First-principles data

| Compound | Space group | Case | Theory | Remark | Result |
|---|---|---|---|---|---|
| La/W-codoped ZrO2 in the antipolar Pbca phase, 12.5 cation% La and 6.25 cation% W | - | zero pressure, one Zr26La4W2O64 SQS | HSE06 on r2SCAN+rVV10 geometries | not checked against measurements | highest filled level relative to the polar Pca21 phase's (aligned at the anions) 0.06 eV; lowest empty level relative to the polar Pca21 phase's (aligned at the anions) -0.03 eV |
| rhombohedral LaAlO3 | R-3c | Er on La's site | DFT-r2SCAN | this charge state isn't settled | Bader charge of the Er atom (defect charge +2) 2.24 e |